Simulation summary

ordered ZnSe0.25S0.75 [P-43m], Sb on the S site, chemically ordered alloy | HSE06 (remark: not checked against measurements) | zero phonon line (electron capture at charge 0): 1.62 eV | relaxation energy (electron capture at charge 0): 0.49 eV | mean phonon energy (electron capture at charge 0): 25 meV | lower bound on the Huang Rhys factor (electron capture at charge 0): 19.6 | classical barrier to nonradiative capture (electron capture at charge 0): 0.65 eV | emission peak if radiative (electron capture at charge 0): 1.13 eV
hydroxylated α-Al2O3(0001) slab carrying 15.3 bridging OH groups per square nanometer of surface, Cl atom (bonded to Al; accepting an H bond from O; Cl-Al 2.15 Å; one of 2 alike) of intact adsorbed Al2Cl6, at a coverage of 0.73/nm² | HSE06 ΔSCF on r2SCAN+rVV10 geometries (remark: its lab check passed, but had no case like this; partly dissociated, with a bond stretched by over 18%) | core-level Cl 2p3/2 binding energy (from the vacuum level of the adsorbate-free surface, calibrated to one measured line): 202.69 eV
amorphous Si3N4 bearing fluorine and NH in a rearranged geometry, one impact of a neutral 5 eV O atom, straight down the normal, aimed 1.77 Å off the H atom sitting 0.7 Å above the top and 1.30 Å off the N atom at the top, slab at 0 K | r2SCAN molecular dynamics (remark: the total energy wasn't well conserved; one trajectory, not a mean; a learned potential made the glass) | kinetic energy of the atoms that stay (at the run's end, after 252 fs): 2.67 eV | gain in potential energy (at the run's end, after 252 fs): 0.88 eV | energy carried off by the damping that stands for the surrounding solid (at the run's end, after 252 fs): 1.69 eV
bare Pt(111), Co atom (in C11H10Co2O5; bonded to 4 C, and to 2 Pt of the surface) of the adsorbed product of the step CCTBA → CO* + C11H10Co2O5* (CCTBA dissociates at its Co-C bond), coverage 0.94 per nm² | RPBE ΔSCF on r2SCAN+rVV10 geometries (remark: not checked against measurements; the program warned about the relaxation's electronic state; the product may have lower forms; less sure for a transition metal in a compound) | core-level Co 2p3/2 binding-energy shift (relative to Co bonded to 5 C and Co in gaseous CCTBA, after adding the adsorbate-free surface's work function): -2.29 eV